First-principles data

formula; symmetry; functional; result
ReSr2O3N; Cmcm, No. 63; r2SCAN meta-GGA; "absolute local spin moment on Re including SOC 0.14 Bohr magnetons; total spin magnetization with SOC 0.35 μB per formula unit"
Ca5Ag6In; Immm; r2SCAN meta-GGA; "average net Bader charge per Ca atom 1.34 e; average net Bader charge per Ag atom -1.12 e; average net Bader charge per In atom -0.01 e"
ZnNiSc4; F-43m, No. 216; r2SCAN meta-GGA; "average net Bader charge per Sc atom 1.18 e; average net Bader charge per Ni atom -2.65 e; average net Bader charge per Zn atom -1.64 e"
AcCeCs2Se4; P2/m, No. 10; r2SCAN+rVV10 shifted to the HSE06 gap; "RI (λ = 589 nm, ⊥ ab plane) 2.05; refractive index for 589 nm light polarised parallel to the b-axis 2.13; index of refraction for a-polarized light (589 nm) 2.13"